Computed values

dissociation of N(CH3)2* into CH3NCH2* and H* on Si-terminated hexagonal MoSi2(10-11); rev-vdW-DF2 (remark: this method missed its lab check); forward barrier Ea,fwd, referenced to the adsorbed reactant: 1.08 eV